Calculated properties

low-density a-InGaZnO4 model with ρ = 4.75 g·cm⁻³, In atom (bonded to 6 O; 3.81 Å from the defect) at interstitial H (charge -1; as a hydroxyl; nearest metals Ga at 2.4 Å, Zn at 2.6 Å, In at 2.8 Å, Zn at 3.3 Å and Zn at 3.4 Å) by LAK on r²SCAN geometries (remark: such values missed their lab check, which had only other elements; a learned potential made the glass; metals trap two of the electrons, and in HSE06 such forms are almost never as stable as charge +1; includes a lasting rearrangement of the glass) -> C_Q(¹¹⁵In) -157 MHz
the reaction Mo(CH2CHCH2)(Cp)* → Mo(CH2CHCH2)* + (Cp)* on Mo(111) by rev-vdW-DF2 (remark: this method missed its lab check; DFT didn't follow the whole path) -> activation energy from the adsorbed reactant 0.95 eV
β-silicon nitride (space group No. 176), substitutional Sb impurity at the Si site, net spin 0 μB at charge -1 and 1 μB at charge -2 by HISS (remark: it has rearranged away from the named sites; such barriers missed their lab check, and real ones can be far lower) -> Eb,n (classical, CC diagram, q = -1 before capture) 0.01 eV, Marcus barrier for electron capture in charge state -1 0.01 eV
CH3CCHCCH3* → CH3CCHCCH2* + H* on the Al-terminated RuAl(100) surface by harmonic transition-state theory on optB88-vdW//rev-vdW-DF2 (remark: the same calculation in rev-vdW-DF2 missed its lab check on barriers) -> log10(k1/s⁻¹), forward step, T = 200 °C 0.5, log10(k1/s⁻¹), forward step, T = 300 °C 2.6, log10(k1/s⁻¹), forward step, T = 400 °C 4.0, log10 kb (s⁻¹ per site, unit coverages) at 300 °C 3.9
gas-phase reaction InCl2(NEt2) → InHCl2 + EtN=CHMe by transition-state theory on r²SCAN-D4//PBE0-D3(BJ) (remark: not checked against measurements) -> common logarithm of the unimolecular rate coefficient in the high-pressure limit (s⁻¹), 200 °C -1.9, common logarithm of the unimolecular rate coefficient in the high-pressure limit (s⁻¹), 300 °C 0.7, common logarithm of the unimolecular rate coefficient in the high-pressure limit (s⁻¹), 400 °C 2.5
As_2O≡Ga• centre near the interface of Al2O3 on cation-terminated In0.5Ga0.5As(001), 0.5 Å into the In0.5Ga0.5As from interface 2, the lower cation-terminated (001) face of In0.5Ga0.5As against Al2O3, total charge 0, reaction: Ga• + HCl → Ga-Cl + H by HISS (remark: one path at one site in one model; the dangling bond's spin starts on another atom; the released atom ends up bonded, not free; not checked against measurements) -> IS energy referenced to the separated reactants, neutral dangling bond and gas-phase HCl 0.19 eV, transition-state energy relative to the isolated neutral dangling bond and gas-phase HCl 0.35 eV, energy of the separated products relative to the separated reactants 0.48 eV
gaseous Se(NHMe)2, name: bis(methylamido)selenium by ωB97X-D3(BJ) -> Hirshfeld atomic charge of Se 0.13 e, Hirshfeld charge on each methylamido ligand -0.06 e
hydroxylated monoclinic HfO2(-111) with terminal and bridging OH densities of 2.3 and 2.3 nm⁻² respectively, band of the rock of CH3 bonded to Si (mixed with the antisymmetric Si-C stretch of CH3 bonded to Si; the 3rd highest in wavenumber of 3 such; 3 modes per cell) at the reacting site after the step O-H* + SiMe3(NMe2) → O-SiMe3* + HNMe2, 1.3 nm² cell by rev-vdW-DF2 (remark: such values missed their lab check in r2SCAN+rVV10; the product may have lower forms) -> intensity-weighted ⟨ν̃_harm⟩ 665 cm⁻¹
amorphous InZnO_x (In/Zn = 1/3), O atom (bonded to 5 Zn; to 4 Zn without the defect; 2.64 Å from the defect) at an O vacancy (charge 0; the missing O was bonded to 1 In and 3 Zn; nearest metals Zn at 1.7 Å, In at 1.9 Å, Zn at 1.9 Å, Zn at 2.2 Å and Zn at 3.0 Å) by HSE06 on r²SCAN geometries (remark: such values missed their lab check; a learned potential made the glass; it may ionize in a larger cell) -> ¹⁷O quadrupole coupling constant (C_Q) -2.93 MHz
rutile TiO2 with 2 Ti replaced by Sc and 1 by W in a supercell of 8 formula units, lowest arrangement found, stress-free, space group Imm2 by r²SCAN+rVV10 (remark: not checked against measurements) -> O contribution to the valence band maximum 0.98, Ti weight at the conduction band minimum (CBM) 0.65, W weight at the conduction band minimum (CBM) 0.24, O weight at the conduction band minimum (CBM) 0.10
SiI4(ads) on hex. MoSi2(10-11) (Si-term.) by rev-vdW-DF2 -> ΔZPE_ads 0.01 eV, net QTAIM charge on the adsorbate 0.01 e, work-function difference between the surface with and without the adsorbate, one adsorbate per 1.07 nm² -0.29 eV, highest harmonic wavenumber of the adsorbate 389 cm⁻¹
Ba-substituted perovskite SrHfO3 (2 Ba on Sr sites per 8 formula units), one quasi-random cell, stress-free, space group P21/m, pseudocubic axes a ≤ b ≤ c, single domain at 0 K and fixed strain by DFT (LDA) (remark: the same calculation in r2SCAN+rVV10 missed its lab check) -> Tr(ε_static)/3 31.0, static relative permittivity along the a axis 31.8, total (electronic + ionic) dielectric constant along b 32.8, c-axis static dielectric constant 28.5
the gas-phase dissociative ionization e⁻ + SnMe(NH2)3 → Sn(NH2)3⁺ + CH3 + 2 e⁻ by r²SCAN-D4//ωB97X-D3(BJ) (remark: not checked against measurements; a structure keeps a stray imaginary mode) -> 0 K thermochemical threshold energy 9.19 eV
sixfold-coordinated site on GaF3(01-12), reaction Ga* + 3 F* + HCl(g) → Ga vacancy + GaF2Cl(g) + HF(g) at a top Ga atom (originally bonded to 6 F), 2.01 nm² cell by ωB97M-V//r²SCAN+rVV10 (remark: r2SCAN+rVV10 missed its lab check on which materials etch) -> overall reaction energy per atom removed 3.96 eV
gas-phase protolysis MnCp2 + N2H4 → Mn(NH2NH)Cp + CpH by PW6B95-D3(BJ)//ωB97X-D3(BJ) (remark: the same calculation in ωB97M-V missed its lab check on transition metals' reaction enthalpies; a ground state's spin is unsure) -> H(products) − H(reactants) at 298 K 86.2 kJ/mol
C36 TiCr2 (space group No. 194), r2SCAN structure by DFT-r2SCAN -> ballistic conductance per unit area across the (0001) plane 0.416 ×10¹⁵ S/m², ballistic conductance per unit area across the (10-10) plane 0.461 ×10¹⁵ S/m², ballistic conductance per unit area across the (11-20) plane 0.464 ×10¹⁵ S/m², ballistic conductance per unit area across the (10-11) plane 0.466 ×10¹⁵ S/m²
two-atom system of uncharged Sc and Sr in free space, lowest electronic state found, classical scattering by the repulsive part of the potential, by centre-of-mass energy by scalar-relativistic PBE0 (remark: not checked against measurements) -> transport cross section at 100 eV 4.28 Å², transport cross section at 300 eV 2.54 Å², transport cross section at 1000 eV 1.28 Å², transport cross section at 3000 eV 0.615 Å²
gas-phase dissociation AsH(OMe) → AsH + OCH3 by r²SCAN-D4//ωB97X-D3(BJ) (remark: not checked against measurements) -> dissociation energy at 0 K 2.65 eV
amorphous In-Ga oxide (In:Ga = 3:1), O atom (bonded to 4 In at 2.09 to 2.31 Å) (the lower in coupling of 2 such), defect-free, quenched sample 1 by r²SCAN with semicore states (remark: such values missed their lab check; a learned potential made the glass) -> ¹⁷O quadrupole coupling constant (C_Q) 2.16 MHz
H atom elimination upon electron attachment to isolated BH2(OH2) yielding BH(OH2)⁻ as fragments held weakly together by CCSD(T)//ωB97X-D3(BJ) (remark: not checked against measurements; the neutral has a lower form) -> 0 K thermochemical threshold energy 0.13 eV
the reaction RhCp(CO)2* → Rh(cyclo[CCHCHCHCH])(CO)2* + H* on Rh(111) precovered with 5.7 NH per nm², 1.57 nm² cell by harmonic transition-state theory on rev-vdW-DF2 (remark: this method missed its lab check on clean surfaces' barriers; may be too fast, as any rise to the separated fragments isn't counted) -> log10(k1/s⁻¹), forward step, T = 200 °C 1.0, log10(k1/s⁻¹), forward step, T = 300 °C 3.0, log10(k1/s⁻¹), forward step, T = 400 °C 4.5, log10 of the probability of reaction per impinging gas molecule at 300 °C, provided the layer does not block it 0.0
amorphous SiO2 surface bearing 4.1 OH groups per nm², (cyclopentadienyl)trimethoxohafnium adsorbed on a full inhibitor layer of (dimethylamino)trimethylsilane (bound by SiMe3(NMe2) + H* → SiC3H9* + C2H7N; 2.8 per nm²), 1.45 nm² cell, gas at 10 Pa by transition-state theory on r²SCAN+rVV10 (remark: not checked against measurements; one patch of a glass that a learned potential made; the slab has a lower form; with estimated vibrations) -> log10(equilibrium coverage) of the molecularly adsorbed species at 250 °C, as a fraction of sites and with reactions neglected -8.2
the gas-phase ion-pair formation e⁻ + IrOCl4 → IrOCl3⁺ + Cl⁻ + e⁻ by ωB97M-V//ωB97X-D3(BJ) (remark: not checked against measurements) -> 0 K thermochemical threshold energy 7.84 eV
amorphous In-Ga-Zn oxide (In:Ga:Zn = 5:1:3), O atom (bonded to 1 In, 1 Ga and 2 Zn; 2.78 Å from the defect) at an O vacancy (charge 0; the missing O was bonded to 2 In, 1 Ga and 1 Zn; nearest metals Ga at 1.7 Å, Zn at 1.7 Å, In at 2.5 Å, In at 3.0 Å and Ga at 3.5 Å) by DFT-r2SCAN (remark: such values missed their lab check; a learned potential made the glass) -> ¹⁷O quadrupole coupling constant (C_Q) -2.84 MHz, asymmetry ηQ of the quadrupole coupling tensor 0.42